* Ni11Mn2O13 [P-1]: r2SCAN+U largest atomic moment 4.18 μB, magnetisation 0.00 T, lead of parallel spins over the best other order -100 meV per magnetic atom
* Gd7Cu16TaO32 [P1]: r2SCAN+U largest atomic moment 6.89 μB, magnetisation 0.00 T, lead of parallel spins over the best other order -7 meV per magnetic atom
* K2FeGeSi2O9 [P-1]: r2SCAN+U (remark: the magnetic order is undecided) largest atomic moment 3.15 μB, magnetisation 0.24 T, lead of parallel spins over the best other order 0.0 meV per magnetic atom
* PdAlF5 [C2/c]: r²SCAN largest atomic moment 1.43 μB, magnetisation 0.00 T, lead of parallel spins over the best other order -20 meV per magnetic atom
* FeAuB [Cmcm]: r²SCAN largest atomic moment 2.25 μB, magnetisation 0.00 T, size of the spin polarisation at Fermi level 0.00 %, lead of parallel spins over the best other order -68 meV per magnetic atom
* FeIrTa2O8 [Imm2]: r2SCAN+U largest atomic moment 3.95 μB, magnetisation 0.00 T, lead of parallel spins over the best other order -12.1 meV per magnetic atom
* BiTi2O4 [C2/m]: r²SCAN largest atomic moment 0.20 μB, magnetisation 0.01 T, size of the spin polarisation at Fermi level 43 %, lead of parallel spins over the best other order -13 meV per magnetic atom
* V5Ni2Ru [P4/mmm]: r²SCAN largest atomic moment 1.49 μB, magnetisation 0.00 T, size of the spin polarisation at Fermi level 0.00 %, lead of parallel spins over the best other order -8 meV per magnetic atom
* EuAu2In4 [Pnma]: r²SCAN (remark: the magnetic order is undecided) largest atomic moment 6.87 μB, magnetisation 0.00 T, size of the spin polarisation at Fermi level 0.00 %, lead of parallel spins over the best other order -4 meV per magnetic atom
* Mg35Mn4GeO40 [C2/m]: r2SCAN+U largest atomic moment 4.23 μB, magnetisation 0.00 T, lead of parallel spins over the best other order -48 meV per magnetic atom
* Ni2Ir [Cmcm]: r²SCAN largest atomic moment 0.90 μB, magnetisation 0.82 T, size of the spin polarisation at Fermi level 35 %, lead of parallel spins over the best other order 47 meV per magnetic atom
* Ni2H [Pbcn]: r²SCAN (remark: the magnetic order is undecided) largest atomic moment 0.39 μB, magnetisation 0.37 T, size of the spin polarisation at Fermi level 70 %, lead of parallel spins over the best other order 0.0 meV per magnetic atom